DFT results

Crystal, Case, Functional, Remark, Result
adlayer of TiCp on Si-terminated C54-TiSi2(111), in-plane cell area 1.36 nm², r2SCAN+rVV10//rev-vdW-DF2, "not checked against measurements; may be too high, as it was run without spin", "mean formation energy per adsorbate (0.7 per nm², against Ti(s), CH4(g) and H2(g)) 3.68 eV; mean formation energy per adsorbate (1.5 per nm², against Ti(s), CH4(g) and H2(g)) 3.68 eV; mean formation energy per adsorbate (2.2 per nm², against Ti(s), CH4(g) and H2(g)) 3.77 eV; mean formation energy per adsorbate (2.9 per nm², against Ti(s), CH4(g) and H2(g)) 3.80 eV"
surface-bound HCOO on the (0001) facet of cobalt, in-plane cell area 0.85 nm², optB88-vdW//rev-vdW-DF2, not checked against measurements, "mean formation energy per adsorbate (1.2 per nm², against H2O(g), CH4(g) and H2(g)) 0.85 eV; mean formation energy per adsorbate (2.4 per nm², against H2O(g), CH4(g) and H2(g)) 0.83 eV; mean formation energy per adsorbate (3.5 per nm², against H2O(g), CH4(g) and H2(g)) 0.82 eV; mean formation energy per adsorbate (4.7 per nm², against H2O(g), CH4(g) and H2(g)) 0.79 eV; mean formation energy per adsorbate (5.9 per nm², against H2O(g), CH4(g) and H2(g)) 0.86 eV; mean formation energy per adsorbate (7.1 per nm², against H2O(g), CH4(g) and H2(g)) 0.90 eV"
CN adlayer on Si-terminated Mo3Si(110), in-plane cell area 1.35 nm², rev-vdW-DF2, not checked against measurements; the surface itself rearranges; at best metastable in rev-vdW-DF2, "mean formation energy per adsorbate (11.8 per nm², against CH4(g), NH3(g) and H2(g)) 2.85 eV; mean formation energy per adsorbate (12.6 per nm², against CH4(g), NH3(g) and H2(g)) 2.89 eV; mean formation energy per adsorbate (14.8 per nm², against CH4(g), NH3(g) and H2(g)) 3.15 eV"
SiCl adlayer on Si-terminated MnP-type RhSi(011) (b < a < c), in-plane cell area 1.58 nm², optB88-vdW//rev-vdW-DF2, not checked against measurements; at best metastable in rev-vdW-DF2; lies above a mixture of thinner and denser layers in rev-vdW-DF2, "mean formation energy per adsorbate (8.2 per nm², against SiH4(g), HCl(g) and H2(g)) -1.43 eV; mean formation energy per adsorbate (8.8 per nm², against SiH4(g), HCl(g) and H2(g)) -1.35 eV"
an adlayer of atomic H on Al/Co-terminated CoAl(110), 0.91 nm² cell, rev-vdW-DF2, not checked against measurements, "mean formation energy per adsorbate (1.1 per nm², against H2(g)) -0.74 eV; mean formation energy per adsorbate (4.4 per nm², against H2(g)) -0.73 eV; mean formation energy per adsorbate (6.6 per nm², against H2(g)) -0.70 eV; mean formation energy per adsorbate (8.8 per nm², against H2(g)) -0.68 eV; mean formation energy per adsorbate (13.2 per nm², against H2(g)) -0.53 eV; mean formation energy per adsorbate (15.4 per nm², against H2(g)) -0.47 eV"
an adlayer of SiCl on Si-terminated HfSi(210) (axes b < c < a), 1.07 nm² cell, rev-vdW-DF2, not checked against measurements, "mean formation energy per adsorbate (0.9 per nm², against SiH4(g), HCl(g) and H2(g)) -1.39 eV; mean formation energy per adsorbate (3.7 per nm², against SiH4(g), HCl(g) and H2(g)) -1.44 eV; mean formation energy per adsorbate (4.7 per nm², against SiH4(g), HCl(g) and H2(g)) -1.41 eV; mean formation energy per adsorbate (6.5 per nm², against SiH4(g), HCl(g) and H2(g)) -1.35 eV; mean formation energy per adsorbate (9.4 per nm², against SiH4(g), HCl(g) and H2(g)) -1.15 eV; mean formation energy per adsorbate (11.2 per nm², against SiH4(g), HCl(g) and H2(g)) -0.92 eV"
an adlayer of atomic Cl on Sc/Si-terminated ScSi(010) (axes c < a < b), 1.16 nm² cell, rev-vdW-DF2, not checked against measurements; the program warned about an electronic state, "mean formation energy per adsorbate (0.9 per nm², against Cl2(g)) -3.42 eV; mean formation energy per adsorbate (3.4 per nm², against Cl2(g)) -3.37 eV; mean formation energy per adsorbate (5.2 per nm², against Cl2(g)) -3.20 eV; mean formation energy per adsorbate (6.9 per nm², against Cl2(g)) -3.09 eV; mean formation energy per adsorbate (7.7 per nm², against Cl2(g)) -2.92 eV"
SiF-covered Si-terminated PtSi(011) (cell axes b < a < c), in-plane cell area 1.58 nm², RPBE//rev-vdW-DF2, not checked against measurements; lies above a mixture of thinner and denser layers in rev-vdW-DF2, "mean formation energy per adsorbate (5.1 per nm², against HF(g), SiH4(g) and H2(g)) -1.05 eV"